With HSE06 on r2SCAN geometries, we obtain for an O atom (bonded to 3 In; to 3 In and 1 Ga without the defect; 2.04 Å from the defect) at an O vacancy (charge +2; the missing O was bonded to 2 In and 2 Zn; nearest metals Zn at 2.2 Å, In at 2.3 Å, In at 2.5 Å, Zn at 2.5 Å and In at 3.4 Å) in amorphous oxide with a metal composition of In:Ga:Zn = 10:1:1 (remark: such values missed their lab check; a learned potential made the glass) a nuclear quadrupole coupling constant C_Q of ¹⁷O of 5.90 MHz.
Calculations on an O atom (bonded to 2 Ga and 1 Zn; 2.79 Å from the defect) at an O vacancy holding one H (charge -1; as H on metal; the missing O was bonded to 1 In and 2 Ga; nearest metals Ga at 1.7 Å, Ga at 2.1 Å, Ga at 2.5 Å, In at 3.2 Å and In at 3.4 Å) in amorphous oxide with a metal composition of In:Ga:Zn = 1:2:1 with HSE06 on r2SCAN geometries (remark: such values missed their lab check; a learned potential made the glass; metals trap two of the electrons, and in HSE06 such forms are almost never as stable as charge +1; includes a lasting rearrangement of the glass) yield a nuclear quadrupole coupling constant C_Q of ¹⁷O of 5.70 MHz.
With LAK on r2SCAN geometries, we obtain for an O atom (bonded to 1 In and 2 Ga; 3.19 Å from the defect) at an O vacancy holding one H (charge -1; as H on metal; the missing O was bonded to 1 In and 2 Ga; nearest metals Ga at 1.4 Å, Ga at 1.6 Å, In at 2.4 Å, Ga at 2.8 Å and Ga at 3.4 Å) in indium gallium oxide (amorphous, 1 In per 5 Ga) (remark: such values missed their lab check; a learned potential made the glass; metals trap two of the electrons, and in HSE06 such forms are almost never as stable as charge +1) a nuclear quadrupole coupling constant C_Q of ¹⁷O of 5.39 MHz.
With LAK on r2SCAN geometries, we obtain for an O atom (bonded to 3 In and 1 Zn; to 2 In and 1 Zn without the defect; 3.45 Å from the defect) at an O vacancy (charge +2; the missing O was bonded to 4 In; nearest metals In at 2.4 Å, In at 2.4 Å, In at 2.6 Å, In at 2.7 Å and In at 3.6 Å) in indium zinc oxide (amorphous, 5 In per 1 Zn) (remark: such values missed their lab check; a learned potential made the glass) a nuclear quadrupole coupling constant C_Q of ¹⁷O of 4.77 MHz.